Calculations on RhRu2ScB2 (Cmmm) with HSE06 yield a theoretical bandgap of 0.00 eV.